Within DFT (r2SCAN), Pt$_2$PdIn (I$\bar{4}$m2) is found to have a bulk modulus of 195 GPa. Within r²SCAN+rVV10, low-temperature triclinic iridium ditelluride is found to have a bulk modulus of 62 GPa. Measurements on IrTe2 (P-3m1) find a bulk modulus of 126 GPa.